At the HSEsol+SOC level, a freestanding sheet of Sr2TeBr2 (space group R-3m, No. 166) (2 layers) shows an electron affinity of 2.76 eV.
At the r²SCAN+D3(BJ)-ATM level, a sheet of Sn2PtS6 (space group C2/m) (1 layer) shows an electron affinity of 4.88 eV.
According to TM, a slab model of the (10-10) surface of Zn2Cd3MgS6 (about 12 Å thick ({11-20} on the underlying hexagonal axes)) has an electron affinity of 3.90 eV.
At the LDA level, the AlGa2P2Sb(010) surface (space group Cm, No. 8) (8.0 Å film) shows an electron affinity of 4.23 eV.
According to r²SCAN+rVV10, the ZrGeO4(010) surface (space group P21/c, No. 14) (9.3 Å film) has an electron affinity of 4.45 eV.
According to LDA, the Hg3S2Se(010) surface (space group Cmc21, No. 36) (10.9 Å film) has an electron affinity of 5.14 eV.
At the LDA level, the InK3Br4(100) surface (space group I4/mmm, No. 139) (6.5 Å film) shows an electron affinity of 1.96 eV.
According to PBEsol, the SnTiS4(001) surface (space group P21/c, No. 14) (9.1 Å film) has an electron affinity of 5.10 eV.
At the r2SCAN level, the InAsO4(110) surface (space group I41/amd, No. 141) (9.7 Å film) shows an electron affinity of 5.77 eV.
According to TASK, the CdPbOCl2(001) surface (space group P21/c, No. 14) (8.9 Å film) has an electron affinity of 3.04 eV.
At the HSE06 level, the GaAgOS(001) surface (space group P21/c, No. 14) (14.6 Å film) shows an electron affinity of 4.26 eV.
At the r²SCAN+D4+SOC level, a freestanding sheet of MgBrAt (space group C2/m, No. 12) (1 layer) shows an electron affinity of 2.29 eV.
According to vdW-DF3-opt1, the Cd2OS(110) surface (space group I-42d, No. 122) (3.9 Å film) has an electron affinity of 4.53 eV.
According to r2SCAN, a substitutional arsenic impurity at the sulfur site (As_S) in a sheet of SnSSe (1 in 12) has an electron affinity of 6.04 eV.
According to LDA, the (10-10) surface of K2Mg2Si2O7 (space group P-31m) (4.4 Å film) has an electron affinity of 0.98 eV.
According to r²SCAN+D3(BJ), a freestanding sheet of HBiSe2O6 (space group Cc, No. 9) (3 layers) (remark: doubtful) has an electron affinity of 2.31 eV.
At the HISS+SOC level, the IrRaNaH6(110) surface (space group F-43m, No. 216) (5.6 Å film) shows an electron affinity of 1.05 eV.
At the rev-vdW-DF2 level, a freestanding sheet of PtZrSe4 (space group C2/m, No. 12) (1 layer) shows an electron affinity of 4.81 eV.
According to r²SCAN+D3(BJ)-ATM, the BiSO(100) surface (space group I4/mmm, No. 139) (7.8 Å film) has an electron affinity of 3.56 eV.
At the LAK level, the Mg3S2Se(010) surface (space group Cc, No. 9) (18.3 Å film) shows an electron affinity of 2.83 eV.
At the HSE06 level, the Lu2Te3(100) surface (space group Fddd, No. 70) (8.4 Å film) shows an electron affinity of 3.79 eV.
At the PBEsol level, the anti-K2NiF4-type K4OBr2(100) surface (10.2 Å film) shows an electron affinity of 1.59 eV.
According to SCAN, the CdAs2(110) surface (space group Pna21, No. 33) (9.9 Å film) has an electron affinity of 3.60 eV.
As measured, GeTe (R3m) has an electron affinity of 4.2 eV (2e+20 carriers per cm³, from Al-Al2O3-GeTe junction, tunnelling). According to MS1, a freestanding sheet of GeTe (space group R-3m, No. 166) (1 layer) has an electron affinity of 3.85 eV.
At the HISS level, the Zn2Cd3SeTe4(010) surface (space group Imm2, No. 44) (4.4 Å film) shows an electron affinity of 3.32 eV.
At the r²SCAN+D3(BJ) level, a sheet of YFBr2 (space group P63/mmc) (1 layer) shows an electron affinity of 3.39 eV.
According to HISS, the ZnCdSeTe(010) surface (space group Cc, No. 9) (4.3 Å film) has an electron affinity of 3.10 eV.
At the HSE06 level, the HfZnN2(110) surface (space group I-42d, No. 122) (8.3 Å film) shows an electron affinity of 2.34 eV.
At the PBEsol level, the (11-20) surface of KCaBiI6 (space group P312) (7.9 Å film) shows an electron affinity of 4.05 eV.
According to PBEsol, the BiAuCaSe3(010) surface (space group P21/m, No. 11) (8.1 Å film) has an electron affinity of 3.88 eV.
According to PBEsol, the MnAg3F7(010) surface (space group Cm, No. 8) (10.6 Å film) has an electron affinity of 5.21 eV.
According to PBEsol, the RbHS(010) surface (space group P21/m, No. 11) (10.1 Å film) has an electron affinity of 1.72 eV.